First-principles data

amorphous Zn2SiO4, reaction Si-O + H2 → Si-H + H-O of one molecule with one Si-O bond, at one 1.61 Å bond picked as typical, with the attacked Si bonded to 4 O, and the leaving O to 1 Si and 2 Zn at angles of 118° and 148° to the bond by r2SCAN+rVV10 (remark: a learned potential made the glass) -> zero-point correction ΔE_ZPE for the intact molecule adjacent to the bond before reaction (vs. isolated molecule and pristine glass) 0.10 eV
non-crystalline La2Si2O7, reaction La-O + CH3OH → La-OCH3 + H-O of one molecule with one La-O bond, for one 2.36 Å bond chosen for a low-energy transition state, attacked La bonded to 6 O, leaving O bonded to 1 Si and 2 La at 101° and 165° to that bond by r2SCAN+rVV10 (remark: a learned potential made the glass; other bonds change too) -> zero-point correction ΔE_ZPE for the intact molecule adjacent to the bond before reaction (vs. isolated molecule and pristine glass) 0.08 eV, ZPE of the transition state minus that of the free gas and the empty glass 0.02 eV, ZPVE contribution to the reaction energy ΔEr (w.r.t. the gas-phase reactant and guest-free glass) 0.07 eV
hydrogenated a-Si containing 10 atomic percent hydrogen (represented by H12Si108), reaction Si-H + HBr → Si-Br + H2 of one molecule with one Si-H bond, at a 1.5 Å bond chosen as representative, where the Si under attack has one H neighbor at 1.50 Å and three Si at 2.38, 2.39 and 2.41 Å, and the leaving H is bound to 1 Si by r2SCAN+rVV10 (remark: a learned potential made the glass; some cells of the glass have a lower form) -> zero-point correction ΔE_ZPE for the intact molecule adjacent to the bond before reaction (vs. isolated molecule and pristine glass) 0.04 eV, ZPE of the transition state minus that of the free gas and the empty glass 0.02 eV, ΔZPE of reaction (free gas + empty glass → reacted glass + gas-phase by-product) -0.07 eV
hydrogenated silicon-rich silicon nitride (SRN, a-SiN:H, H atomic fraction 13%) represented by Si52N56H16, reaction Si-H + HCl → Si-Cl + H2 of one molecule with one Si-H bond, one representative 1.48 Å bond, attacked Si coordinated by 1 H and 3 N, leaving H by 1 Si by r2SCAN+rVV10 (remark: the glass is a bond-switching model) -> zero-point correction ΔE_ZPE for the intact molecule adjacent to the bond before reaction (vs. isolated molecule and pristine glass) 0.06 eV, ZPE of the transition state minus that of the free gas and the empty glass 0.02 eV, ΔZPE of reaction (free gas + empty glass → reacted glass + gas-phase by-product) -0.11 eV
non-crystalline Ga2O3, reaction Ga-O + NH3 → Ga-NH2 + H-O of one molecule with one Ga-O bond, attack at the Ga of one GaO4 unit, 1.84 Å bond taken as typical, leaving O shared by 3 Ga at 114° and 114° to this bond by r2SCAN+rVV10 (remark: a learned potential made the glass; other bonds change too; includes a lasting rearrangement of the glass) -> zero-point correction ΔE_ZPE for the intact molecule adjacent to the bond before reaction (vs. isolated molecule and pristine glass) 0.17 eV
non-crystalline Hf2Si2O5N2, reaction Si-O + H2 → Si-H + H-O of one molecule with one Si-O bond, one typical bond, r = 1.66 Å, attacked Si with CN_O = 2 and CN_N = 2, leaving O with CN_Si = 1 and CN_Hf = 2, leaving-atom angles to the bond 92°/97° by r2SCAN+rVV10 (remark: a learned potential made the glass) -> zero-point correction ΔE_ZPE for the intact molecule adjacent to the bond before reaction (vs. isolated molecule and pristine glass) 0.17 eV
amorphous Nb2O5, reaction Nb-O + H2 → Nb-H + H-O of one molecule with one Nb-O bond, at one 2 Å bond picked as typical, with the attacked Nb bonded to 6 O, and the leaving O to 2 Nb at an angle of 163° to the bond by r2SCAN+rVV10 (remark: a learned potential made the glass) -> zero-point correction ΔE_ZPE for the intact molecule adjacent to the bond before reaction (vs. isolated molecule and pristine glass) 0.16 eV
BPSG dielectric containing three boron and two phosphorus atoms per 14 silicon atoms (represented by Si28B6P4O75), reaction Si-O + CH3OH → Si-OCH3 + H-O of one molecule with one Si-O bond, at a typical Si–O–Si linkage of 137°, breaking bond 1.61 Å, target Si bonded to 4 O, leaving O to 2 Si by r2SCAN+rVV10 (remark: the glass is a bond-switching model) -> zero-point correction ΔE_ZPE for the intact molecule adjacent to the bond before reaction (vs. isolated molecule and pristine glass) 0.12 eV, ZPVE contribution to the reaction energy ΔEr (w.r.t. the gas-phase reactant and guest-free glass) 0.07 eV
amorphous HfO2, reaction Hf-O + H2S → Hf-SH + H-O of one molecule with one Hf-O bond, at one 2.01 Å bond picked as typical, with the attacked Hf bonded to 5 O, and the leaving O to 3 Hf at angles of 104° and 137° to the bond by r2SCAN+rVV10 (remark: a learned potential made the glass; other bonds change too) -> zero-point correction ΔE_ZPE for the intact molecule adjacent to the bond before reaction (vs. isolated molecule and pristine glass) 0.19 eV
organosilicate glass (SiCOH) with CH3/Si = 1/3 (Si30C10O55H30 model), reaction Si-CH3 + HBr → Si-Br + CH4 of one molecule with one Si-CH3 bond, attack on Si bonded to 3 O and 1 C, cleaving one 1.84 Å bond to C that carries 3 H and 1 Si, at 111°, 111° and 111° to that bond, site chosen for low product energy by r2SCAN+rVV10 (remark: the glass is a bond-switching model) -> zero-point correction ΔE_ZPE for the intact molecule adjacent to the bond before reaction (vs. isolated molecule and pristine glass) 0.04 eV, ZPE of the transition state minus that of the free gas and the empty glass 0.09 eV, ΔZPE of reaction (free gas + empty glass → reacted glass + gas-phase by-product) 0.08 eV
non-crystalline Al2SiO5, reaction Al-O + H2 → Al-H + H-O of one molecule with one Al-O bond, at one 1.7 Å bond selected for low transition-state and product energies, attacked Al coordinated by 4 O, leaving O by 2 Al, Al–O–Al angle 126° by r2SCAN+rVV10 (remark: a learned potential made the glass) -> zero-point correction ΔE_ZPE for the intact molecule adjacent to the bond before reaction (vs. isolated molecule and pristine glass) 0.13 eV
non-crystalline SrTiO3, reaction Sr-O + NH3 → Sr-NH2 + H-O of one molecule with one Sr-O bond, for one 2.41 Å bond chosen for a low-energy transition state, attacked Sr bonded to 7 O, leaving O bonded to 2 Ti and 1 Sr at 106° and 159° to that bond by r2SCAN+rVV10 (remark: a learned potential made the glass; other bonds change too) -> zero-point correction ΔE_ZPE for the intact molecule adjacent to the bond before reaction (vs. isolated molecule and pristine glass) 0.15 eV
x = 1.75 composition of a-SiOₓ modeled by Si40O70, reaction Si-Si + NH3 → Si-NH2 + H-Si of one molecule with one Si-Si bond, attack on Si bonded to 3 O and 1 Si at one representative 2.35 Å bond, displacing Si bonded to 3 O and 1 Si at 102°, 103° and 132° to the breaking bond by r2SCAN+rVV10 (remark: the glass is a bond-switching model) -> zero-point correction ΔE_ZPE for the intact molecule adjacent to the bond before reaction (vs. isolated molecule and pristine glass) 0.08 eV
non-crystalline Y2O3, reaction Y-O + NH3 → Y-NH2 + H-O of one molecule with one Y-O bond, at one 2.33 Å Y–O bond chosen for a low-energy product, with the attacked Y bonded to 7 O and the leaving O bonded to 4 Y at 103°, 132° and 139° to the bond by r2SCAN+rVV10 (remark: a learned potential made the glass; other bonds change too; includes a lasting rearrangement of the glass) -> zero-point correction ΔE_ZPE for the intact molecule adjacent to the bond before reaction (vs. isolated molecule and pristine glass) 0.11 eV, ZPE of the transition state minus that of the free gas and the empty glass -0.03 eV, ZPVE contribution to the reaction energy ΔEr (w.r.t. the gas-phase reactant and guest-free glass) 0.08 eV
amorphous SiOCN (hydrogen content 11 at.%, cell composition Si40O40N18C10H14), reaction Si-C + CH3OH → Si-OCH3 + H-C of one molecule with one Si-C bond, one representative bond, r = 1.88 Å, attacked atom Si (neighbors O ×2, N ×1, C ×1), leaving atom C (neighbors H ×2, Si ×2, angles to the bond 106°/106°/129°) by r2SCAN+rVV10 (remark: the glass is a bond-switching model) -> zero-point correction ΔE_ZPE for the intact molecule adjacent to the bond before reaction (vs. isolated molecule and pristine glass) 0.10 eV, ZPE of the transition state minus that of the free gas and the empty glass -0.03 eV, ZPVE contribution to the reaction energy ΔEr (w.r.t. the gas-phase reactant and guest-free glass) 0.14 eV
non-crystalline InGaZnO4, reaction Zn-O + CH3OH → Zn-OCH3 + H-O of one molecule with one Zn-O bond, at one 1.97 Å bond between the attacked Zn (bonded to 4 O) and the leaving O (bonded to 2 Zn and 2 In, at 84°, 113° and 166° to the bond), selected for its low transition state by r2SCAN+rVV10 (remark: a learned potential made the glass; other bonds change too) -> zero-point correction ΔE_ZPE for the intact molecule adjacent to the bond before reaction (vs. isolated molecule and pristine glass) 0.08 eV, ZPVE contribution to the reaction energy ΔEr (w.r.t. the gas-phase reactant and guest-free glass) 0.10 eV
non-crystalline HfSiO4, reaction Hf-O + CH3OH → Hf-OCH3 + H-O of one molecule with one Hf-O bond, attack at the Hf of one HfO6 unit, 1.87 Å bond picked for low final-state energy, leaving O shared by 2 Hf with a bridging angle of 149° by r2SCAN+rVV10 (remark: a learned potential made the glass; other bonds change too) -> zero-point correction ΔE_ZPE for the intact molecule adjacent to the bond before reaction (vs. isolated molecule and pristine glass) 0.14 eV
non-crystalline GeSe, reaction Ge-Ge + NH3 → Ge-NH2 + H-Ge of one molecule with one Ge-Ge bond, attack on Ge bonded to 2 Se and 1 Ge at one representative 2.64 Å bond, displacing Ge bonded to 2 Se and 2 Ge at 109°, 111° and 131° to the breaking bond by r2SCAN+rVV10 (remark: a learned potential made the glass; includes a lasting rearrangement of the glass) -> zero-point correction ΔE_ZPE for the intact molecule adjacent to the bond before reaction (vs. isolated molecule and pristine glass) 0.12 eV
amorphous TeO2, reaction Te-O + NH3 → Te-NH2 + H-O of one molecule with one Te-O bond, at one 1.99 Å bond picked as typical, with the attacked Te bonded to 4 O, and the leaving O to 2 Te at an angle of 123° to the bond by r2SCAN+rVV10 (remark: a learned potential made the glass; other bonds change too) -> zero-point correction ΔE_ZPE for the intact molecule adjacent to the bond before reaction (vs. isolated molecule and pristine glass) 0.15 eV
non-crystalline CaMgSi2O6, reaction Si-O + NH3 → Si-NH2 + H-O of one molecule with one Si-O bond, reaction at Si in 4-fold O coordination, cleaving a representative 1.68 Å bond to O that is linked to 2 Si and 1 Ca at 89° and 124° to the cleaved bond by r2SCAN+rVV10 (remark: a learned potential made the glass; other bonds change too; includes a lasting rearrangement of the glass) -> zero-point correction ΔE_ZPE for the intact molecule adjacent to the bond before reaction (vs. isolated molecule and pristine glass) 0.17 eV, ZPVE contribution to the reaction energy ΔEr (w.r.t. the gas-phase reactant and guest-free glass) 0.18 eV
amorphous GeS2, reaction S-S + H2O → S-OH + H-S of one molecule with one S-S bond, at one 2.06 Å bond picked for a low transition state, with the attacked S bonded to 1 S and 1 Ge, and the leaving S to 1 S and 1 Ge at an angle of 100° to the bond by r2SCAN+rVV10 (remark: a learned potential made the glass) -> zero-point correction ΔE_ZPE for the intact molecule adjacent to the bond before reaction (vs. isolated molecule and pristine glass) 0.05 eV, ZPVE contribution to the reaction energy ΔEr (w.r.t. the gas-phase reactant and guest-free glass) 0.01 eV
non-crystalline GeSe2, reaction Se-Se + HCl → Se-Cl + H-Se of one molecule with one Se-Se bond, at one 2.34 Å bond picked for a low transition state and for a low product, with the attacked Se bonded to 1 Se and 1 Ge, and the leaving Se to 1 Se and 1 Ge at an angle of 101° to the bond by r2SCAN+rVV10 (remark: a learned potential made the glass; counted from a lower form of the glass) -> zero-point correction ΔE_ZPE for the intact molecule adjacent to the bond before reaction (vs. isolated molecule and pristine glass) 0.04 eV
amorphous As2Se3, reaction Se-Se + HF → Se-F + H-Se of one molecule with one Se-Se bond, at one 2.37 Å bond picked as typical, with the attacked Se bonded to 1 Se and 1 As, and the leaving Se to 1 Se and 1 As at an angle of 90° to the bond by r2SCAN+rVV10 (remark: a learned potential made the glass) -> zero-point correction ΔE_ZPE for the intact molecule adjacent to the bond before reaction (vs. isolated molecule and pristine glass) 0.04 eV, ZPVE contribution to the reaction energy ΔEr (w.r.t. the gas-phase reactant and guest-free glass) -0.01 eV